First-principles data

rutile TiO2, Ag substitutional on Ti, charge -2, spin 1/2, about C2h symmetry, nucleus: Ti with 6 O at 1.85 to 2.00 Å, 3.58 Å from the atom with the most spin, mean of 4 alike by r2SCAN on HSE06 geometries (remark: hardly checked against measurements for such a metal; in a test radical the isotropic part was over 25% off the all-electron value) → isotropic part of the ⁴⁷Ti hyperfine tensor 0.08 MHz, dipolar hyperfine constant T for ⁴⁷Ti (A∥ = a_iso + 2T) -0.23 MHz
tetragonal SrTiO3, W substitutional on Ti, charge +1, spin 1/2, about C1 symmetry, nucleus: Ti with 6 O at 1.88 to 2.02 Å, 3.92 Å from the atom with the most spin by r2SCAN on HSE06 geometries (remark: hardly checked against measurements for such a metal; much of the isotropic part may be the PAW potential's error; some of the distortion may be the host's own; the orbital term is left out, and may be large; in a test radical the isotropic part was over 25% off the all-electron value) → isotropic part of the ⁴⁷Ti hyperfine tensor 2.35 MHz